Task: estimate the LAK on r2SCAN geometries result for an O atom (bonded to 1 In, 1 Ga and 1 Zn; to 2 In and 1 Ga without the defect; 4.00 Å from the defect) at an O vacancy with one H 3.6 Å away (charge -1; as H on metal; the missing O was bonded to 2 In, 1 Ga and 1 Zn; the metals nearest to the vacant site are Zn at 1.8 Å, In at 1.8 Å, Zn at 2.5 Å, In at 2.7 Å and In at 3.5 Å) in amorphous InGaZnO_x (In/Ga/Zn molar ratio 4/1/1) (remark: such values missed their lab check; a learned potential made the glass; it may ionize in a larger cell; metals trap two of the electrons, and in HSE06 such forms are almost never as stable as charge +1).
Answer: quadrupole coupling C_Q of ¹⁷O 4.61 MHz

Q: What does PBEsol (partly with r2SCAN force constants) + T-matrix and Boltzmann transport give for a B dopant on a N site in gallium mononitride (charge state -1, 1 unpaired electron, free-carrier scattering neglected, defect concentration 1 × 10²⁰ cm⁻³) (remark: the same calculation in r2SCAN missed its lab check on dopants that give free carriers; the defect's scattering is probably a little low; leaves out scattering by the defect's spin or reorientation; the change in the bonds probably reaches beyond the atoms calculated; from a small supercell, whose images affect the defect strongly)?
A: The mean phonon-defect scattering rate from the force-constant change alone (1 THz) is 0.47 ns⁻¹, the mean phonon-defect scattering rate from the force-constant change alone (1.5 THz) is 2.6 ns⁻¹, the mean phonon-defect scattering rate from the force-constant change alone (2 THz) is 9.8 ns⁻¹, the mean phonon-defect scattering rate from the force-constant change alone (3 THz) is 66 ns⁻¹, the mean phonon-defect scattering rate from the force-constant change alone (4 THz) is 71 ns⁻¹ and the mean phonon-defect scattering rate from the force-constant change alone (6 THz) is 43 ns⁻¹.

Task: estimate the r2SCAN on HSE06 geometries result for Tc on Hf's site in monoclinic HfO2 (space group P21/c) (charge -2, spin 1/2, about C1 symmetry, nucleus: Tc with 6 O at 2.07 to 2.33 Å, part of the defect and with the most spin) (remark: not checked against measurements; the sign means little, as η is near 1).
Answer: quadrupole coupling eQVzz/h of ⁹⁹Tc 23.0 MHz

Q: What does DD-PBE0 on HSE06 geometries give for a Ta dopant on a Zr site adjacent to a Mg dopant on a Zr site in m-zirconium(IV) oxide (charge -2, spin 1/2, about C1 symmetry, nucleus: Ta with 7 O at 2.00 to 2.25 Å, part of the defect and with the most spin) (remark: transition-metal guests' couplings missed their lab check; the orbital term is left out, and may be large; the isotropic part lacks core polarization)?
A: The axial ¹⁸¹Ta hyperfine coupling b (A∥ = a + 2b) is -62.6 MHz.